Task: estimate the LDA result for PbSnSeTe in R3m (at 2 gigapascals).
Answer: cell volume per atom 28 Å³/atom

Q: What does LDA give for L11 PtCu in R-3m (-2% axial strain in the [0001] direction)?
A: The cell volume per atom is 13 Å³/atom.

Q: What does GGA-PBEsol give for InNaO in P4/mmm?
A: The cell volume per atom is 17 Å³/atom.

Q: What does r²SCAN give for Pd₄Ge₂Si₃ in Amm2?
A: The cell volume per atom is 16 Å³/atom.

Q: What does SevenNet-0 (machine-learned potential) give for Pb2AsVO6 in Pmm2 (remark: doubtful: it relaxed to a cell whose proportions differ from the given one's by over 8%)?
A: The cell volume per atom is 15 Å³/atom.

Q: What does GGA-PBE give for AgCoO₂ in P4/mmm (at 4 gigapascals) (remark: not the ground state)?
A: The cell volume per atom is 11 Å³/atom.

Q: What does GGA-PBE give for Cs₂PbZnBr₆ in Pmm2?
A: The cell volume per atom is 37 Å³/atom.

Q: What does MACE-MPA-0 (machine-learned potential) give for SrPbTi₂O₆ in Pmm2?
A: The cell volume per atom is 14 Å³/atom.